Fm-3m TiN(100) on I4/mmm CaO2(001); r2SCAN+rVV10 (remark: this method failed a lab check: work of separation); work of separation 2.01 J m-2